{"compound": "NiPtCo6Fe6", "space_group": "P4mm, no. 99", "system": "Ru_Co center (site 4 of 6), 8.33% Ru doping", "method": "PBE", "density of electronic states g(E) within roughly 0.4 eV on either side of the Fermi level [states/eV per atom]": 0.925, "spin polarization ratio near the Fermi energy [%]": -47.27, "net spin magnetization integrated over the cell [μB]": 54.73, "maximum spin magnetic moment on a single atom [μB]": 2.807}
{"compound": "Tl2Pt", "space_group": "I4/mcm, no. 140", "system": "neutral H_i center, cell size N_atoms = 24", "method": "r2SCAN+SOC", "density of electronic states g(E) within roughly 0.4 eV on either side of the Fermi level [states/eV per atom]": 0.402}
{"compound": "AuPd", "space_group": "R-3m, no. 166", "system": "neutral Pd_Au center, cell size N_atoms = 32", "method": "r2SCAN", "remark": "doubtful", "density of electronic states g(E) within roughly 0.4 eV on either side of the Fermi level [states/eV per atom]": 0.663}
{"compound": "LiMg14Sn", "space_group": "Amm2", "method": "r2SCAN", "density of electronic states g(E) within roughly 0.4 eV on either side of the Fermi level [states/eV per atom]": 0.369}
{"compound": "Nb2C", "space_group": "P-3m1", "system": "N substituting for C, under -1% of biaxial strain in the (0001) plane, 11.1% N", "method": "r2SCAN", "density of electronic states g(E) within roughly 0.4 eV on either side of the Fermi level [states/eV per atom]": 0.375}
{"compound": "RuMoWTa", "space_group": "F-43m, no. 216", "method": "PBE", "density of electronic states g(E) within roughly 0.4 eV on either side of the Fermi level [states/eV per atom]": 0.759}
{"compound": "ordered Sn0.3Si0.7", "space_group": "I-4m2, no. 119", "system": "Al_Sn center (next to 4 Sn), 16.7% Al doping", "method": "SCAN", "density of electronic states g(E) within roughly 0.4 eV on either side of the Fermi level [states/eV per atom]": 0.120}
{"compound": "Ge2Sn", "space_group": "P-3m1, no. 164", "method": "PBEsol", "density of electronic states g(E) within roughly 0.4 eV on either side of the Fermi level [states/eV per atom]": 0.172}
{"compound": "pyrite-type iridium oxide", "method": "RPBE", "remark": "doubtful", "density of electronic states g(E) within roughly 0.4 eV on either side of the Fermi level [states/eV per atom]": 0.616}
{"compound": "PtCoFe6", "space_group": "P4/mmm, no. 123", "system": "neutral V_Co center, cell size N_atoms = 32", "method": "PBEsol", "density of electronic states g(E) within roughly 0.4 eV on either side of the Fermi level [states/eV per atom]": 0.799, "spin polarization ratio near the Fermi energy [%]": -32.81, "net spin magnetization integrated over the cell [μB]": 70.71, "maximum spin magnetic moment on a single atom [μB]": 2.753}
{"compound": "HfTaNb2C4", "space_group": "Cmmm", "method": "PBEsol", "density of electronic states g(E) within roughly 0.4 eV on either side of the Fermi level [states/eV per atom]": 0.318}
{"compound": "ZnCu3Mg2", "space_group": "R-3m, no. 166", "system": "In_Zn center, 1 in every 4 substituted", "method": "PW91", "remark": "doubtful", "density of electronic states g(E) within roughly 0.4 eV on either side of the Fermi level [states/eV per atom]": 0.376}
{"compound": "Ir3Hf", "space_group": "Pm-3m, no. 221", "method": "WC", "density of electronic states g(E) within roughly 0.4 eV on either side of the Fermi level [states/eV per atom]": 0.703}
{"compound": "MoTiS2Se2", "space_group": "P3m1, no. 156", "system": "neutral S_Se center (next to 3 Ti), cell size N_atoms = 24", "method": "rev-vdW-DF2", "remark": "doubtful", "density of electronic states g(E) within roughly 0.4 eV on either side of the Fermi level [states/eV per atom]": 0.268}
{"compound": "ordered Zr0.25Ti0.75Si", "space_group": "Pm, no. 6", "method": "LAK", "density of electronic states g(E) within roughly 0.4 eV on either side of the Fermi level [states/eV per atom]": 0.323}
{"compound": "ZrHf2STe3Se2", "space_group": "Cm, no. 8", "method": "r2SCAN+D3(BJ)", "density of electronic states g(E) within roughly 0.4 eV on either side of the Fermi level [states/eV per atom]": 0.159, "excess enthalpy over a mechanical mixture of Cm Hf2ZrSSe5 and Cm Hf2ZrSTe5 [meV per atom]": 6.229}
{"compound": "In7Bi", "space_group": "P-6m2", "system": "Pb substituting for In (site 3 of 3), 7.14% Pb", "method": "LAK", "remark": "doubtful: the k-mesh, or the interpolation on it, may be too coarse", "density of electronic states g(E) within roughly 0.4 eV on either side of the Fermi level [states/eV per atom]": 0.423}
{"compound": "TaSeTe", "space_group": "P-6m2, no. 187", "system": "Bi_Ta center (next to 6 Te), 1 in every 8 substituted", "method": "rev-vdW-DF2", "density of electronic states g(E) within roughly 0.4 eV on either side of the Fermi level [states/eV per atom]": 0.665}
{"compound": "ordered Zr0.25Ti0.75N", "space_group": "Cmmm, no. 65", "system": "neutral B_i center, cell size N_atoms = 32", "method": "vdW-DF-cx", "density of electronic states g(E) within roughly 0.4 eV on either side of the Fermi level [states/eV per atom]": 0.369}
{"compound": "PtZn2", "space_group": "Fm-3m", "method": "r2SCAN", "density of electronic states g(E) within roughly 0.4 eV on either side of the Fermi level [states/eV per atom]": 0.296}
{"compound": "VTaN", "space_group": "P4/nmm, no. 129", "system": "neutral N_i center, cell size N_atoms = 24", "method": "SCAN", "density of electronic states g(E) within roughly 0.4 eV on either side of the Fermi level [states/eV per atom]": 0.401}
{"compound": "CoAgAl", "space_group": "P3m1", "system": "Cd substituting for Ag, 1 in 9", "method": "PBEsol", "density of electronic states g(E) within roughly 0.4 eV on either side of the Fermi level [states/eV per atom]": 0.765, "spin polarization ratio near the Fermi energy [%]": -38.23, "net spin magnetization integrated over the cell [μB]": 8.393, "maximum spin magnetic moment on a single atom [μB]": 1.085}
{"compound": "tetragonal tungsten disilicide", "space_group": "I4/mmm, no. 139", "system": "Ga_Si center, 25% Ga doping", "method": "PBEsol", "density of electronic states g(E) within roughly 0.4 eV on either side of the Fermi level [states/eV per atom]": 0.289}
{"compound": "ordered Hf0.25Zr0.25Ti0.5Si2", "space_group": "C222, no. 21", "method": "PBEsol", "density of electronic states g(E) within roughly 0.4 eV on either side of the Fermi level [states/eV per atom]": 0.344}